First-principles data

Ag3Cu4F12 (C2/m) / r2SCAN+U / Ag 4d projected DOS at the Fermi level (states/eV per Ag atom) 2.37 / Cu 3d projected DOS at the Fermi level (states/eV per Cu atom) 0.047 / F 2p projected DOS at the Fermi level (states/eV per F atom) 0.28
Mn3NiPt12 (P4/mmm) / DFT (r2SCAN) / Mn 3d projected DOS at the Fermi level (states/eV per Mn atom) 0.22 / Ni 3d projected DOS at the Fermi level (states/eV per Ni atom) 1.59 / Pt 5d projected DOS at the Fermi level (states/eV per Pt atom) 0.81